Computed values

PBEsol (partly with r2SCAN force constants) + T-matrix run on rutile tin dioxide, nickel interstitial (Ni_i), net charge: +2, number of unpaired electrons: 2 (remark: not checked against measurements; the defect's scattering is probably a little low; a charged defect's resonance can depend on the cell's size; leaves out scattering by the defect's spin or reorientation) finished: lowest phonon resonance frequency (sharp or broad resonance) in the scattering phase shifts = 4.2 THz